Computed values

compound, system, functional, remark, result
Fe cluster of 3 atoms on β-Si₃N₄(101̄0) carrying 4.5 NH₂/nm² and 4.5 NH/nm², most stable three-dimensional or standing geometry, r2SCAN+rVV10, may include a change of the surface itself, "minimum Fe–Fe distance within the cluster 2.20 Å; distance to the nearest surface N atom 2.10 Å; overall charge state of the cluster from Bader charge analysis 0.09 e; Hirshfeld net spin population N↑ − N↓ of the cluster 9.8 Bohr magnetons; binding energy of the cluster to the surface, relative to the free cluster in the same frozen geometry (positive if bound) 2.45 eV"
cluster of 5 Fe atoms on bare CoSi₂(111) ending in Si-Co-Si, most stable flat-lying geometry, r2SCAN+rVV10, the flat form isn't level, "minimum Fe–Fe distance within the cluster 2.38 Å; distance to the nearest surface Si atom 2.28 Å; overall charge state of the cluster from Bader charge analysis 0.83 e; Hirshfeld net spin population N↑ − N↓ of the cluster 13.1 Bohr magnetons; binding energy of the cluster to the surface, relative to the free cluster in the same frozen geometry (positive if bound) 17.02 eV"
Fe_2 cluster on α-cristobalite SiO₂(101) with 4.9 single silanols per nm², most stable flat-lying geometry, r2SCAN+rVV10, may include a change of the surface itself, "minimum Fe–Fe distance within the cluster 2.09 Å; distance to the nearest surface O atom 2.11 Å; overall charge state of the cluster from Bader charge analysis 0.20 e; Hirshfeld net spin population N↑ − N↓ of the cluster 6.1 Bohr magnetons; binding energy of the cluster to the surface, relative to the free cluster in the same frozen geometry (positive if bound) 0.92 eV"
"a 3-atom Fe cluster on TiN(111), with a full layer of F in the places of the next N", lowest heaped or upright form, r2SCAN+rVV10, an idealized termination, "minimum Fe–Fe distance within the cluster 2.19 Å; distance to the nearest surface F atom 2.07 Å; overall charge state of the cluster from Bader charge analysis 0.90 e; Hirshfeld net spin population N↑ − N↓ of the cluster 8.9 Bohr magnetons; binding energy of the cluster to the surface, relative to the free cluster in the same frozen geometry (positive if bound) 0.69 eV"